formula, system, functional, remark, result
bare (001)-oriented monoclinic HfO2 surface, "ordered monolayer of the alcohol C12H26O (R-OH → RO* + H*, R = dodecyl, H* on a surface anion)", optB88-vdW on rev-vdW-DF2 geometries, "this kind of calculation missed its lab check; at one density or more, includes a rearrangement of the surface", most favorable packing density by energy per molecule (2.53 or 3.79) 2.53 molecules/nm²
Ru(0001) (clean surface), "ordered monolayer of the thiol C12H26S (R-SH → RS* + ½ H2, R = dodecyl)", optB88-vdW on rev-vdW-DF2 geometries, this kind of calculation missed its lab check, "most stable coverage by energy per molecule (among 3.97, 4.54 and 5.29) 3.97 molecules/nm²"
W(110) (clean surface), "ordered monolayer of the thiol C8H18S (R-SH → RS* + ½ H2, R = octyl)", r2SCAN+rVV10 on rev-vdW-DF2 geometries, this kind of calculation missed its lab check, "most stable coverage by energy per molecule (among 3.54, 4.04 and 4.72) 3.54 molecules/nm²"
Cu(111) (clean surface), "ordered monolayer of C6H6O (R-OH → RO* + ½ H2, R = phenyl)", optB88-vdW on rev-vdW-DF2 geometries, this kind of calculation missed its lab check, "most stable coverage by energy per molecule (among 3.64, 4.55 and 5.21) 4.55 molecules/nm²"
Mo(110) (clean surface), "ordered monolayer of the carboxylic acid C7H6O2 (R-COOH → RCOO* + ½ H2, R = phenyl)", optB88-vdW on rev-vdW-DF2 geometries, "this kind of calculation missed its lab check; at one density or more, a carboxylate has bent over, and binds through its carbon too", "most stable coverage by energy per molecule (among 3.58, 4.09 and 4.77) 3.58 molecules/nm²"
Au(111) (clean surface), "ordered monolayer of the carboxylic acid C9H18O2 (R-COOH → RCOO* + ½ H2, R = octyl)", r2SCAN+rVV10 on rev-vdW-DF2 geometries, this kind of calculation missed its lab check; without the herringbone reconstruction, "most stable coverage by energy per molecule (among 3.92, 4.58 and 5.49) 5.49 molecules/nm²"
bare (-111)-oriented monoclinic ZrO2 surface, "ordered monolayer of the carboxylic acid C13H26O2 (R-COOH → RCOO* + H*, R = dodecyl, H* on a surface anion)", rev-vdW-DF2, this kind of calculation missed its lab check, most favorable packing density by energy per molecule (2.25 or 4.51) 2.25 molecules/nm²
bare (001)-oriented monoclinic WO3 surface, "ordered monolayer of the sulfonic acid C8H18O3S (R-SO3H → RSO3* + H*, R = octyl, H* on a surface anion)", rev-vdW-DF2, "this kind of calculation missed its lab check; at one density or more, protons moved, so the layer isn't quite the equation's product", most favorable packing density by energy per molecule (1.84 or 3.69) 3.69 molecules/nm²
pristine GaN(10-10), "ordered monolayer of the thiol C12H26S (R-SH → RS* + H*, R = dodecyl, H* on a surface anion)", optB88-vdW on rev-vdW-DF2 geometries, this kind of calculation missed its lab check, "most stable coverage by energy per molecule (among 2.43, 3.04 and 4.06) 4.06 molecules/nm²"
bare α-Al2O3(0001), "ordered monolayer of the carboxylic acid C3H6O2 (R-COOH → RCOO* + H*, R = ethyl, H* on a surface anion)", optB88-vdW on rev-vdW-DF2 geometries, "this kind of calculation missed its lab check; at one density or more, a surface atom has sunk, which raises the work function, and another form may be as low", "most stable coverage by energy per molecule (among 2.56, 3.41 and 5.11) 3.41 molecules/nm²"
(111)-oriented silicon passivated with one hydrogen atom on each topmost atom, "ordered monolayer of the alkene C13H26 (Si-H* + R-CH=CH2 → Si-CH2CH2R*, R = undecyl)", r2SCAN+rVV10 on rev-vdW-DF2 geometries, this kind of calculation missed its lab check, "most stable coverage by energy per molecule (among 3.13, 3.91 and 5.21) 3.91 molecules/nm²"
bare Cu2O(111), "ordered monolayer of the phosphonic acid C11H26NO3P (R-PO(OH)2 → RPO3H* + H*, R = 11-aminoundecyl, H* on a surface anion)", BEEF-vdW on rev-vdW-DF2 geometries, "this kind of calculation missed its lab check; a non-stoichiometric surface may be more stable; at one density or more, not every molecule is bonded to the surface; at one density or more, protons moved, so the layer isn't quite the equation's product; at one density or more, includes a rearrangement of the surface", most favorable packing density by energy per molecule (3.23 or 4.84) 3.23 molecules/nm²
(0001) plane of low quartz (α-SiO2) with a silanol number of 9.7 OH/nm² (all geminal), "ordered monolayer of the silanetriol C6H7F9O3Si (O-H* + R-Si(OH)3 → O-Si(OH)2R* + H2O, R = 1H,1H,2H,2H-perfluorohexyl)", r2SCAN+rVV10 on rev-vdW-DF2 geometries, this kind of calculation missed its lab check; the silanes aren't cross-linked, most favorable packing density by energy per molecule (2.44 or 3.25) 2.44 molecules/nm²
Ta(110) (clean surface), "ordered monolayer of the thiol C10H5F17S (R-SH → RS* + ½ H2, R = 1H,1H,2H,2H-perfluorodecyl)", rev-vdW-DF2, this kind of calculation missed its lab check, "most stable coverage by energy per molecule (among 2.61, 3.26 and 3.72) 3.26 molecules/nm²"
Co(0001) (clean surface), "ordered monolayer of the alkyne C6H10 (R-C≡CH → RCC* + ½ H2, R = butyl)", BEEF-vdW on rev-vdW-DF2 geometries, this kind of calculation missed its lab check, "most stable coverage by energy per molecule (among 3.81, 4.76 and 5.44) 4.76 molecules/nm²"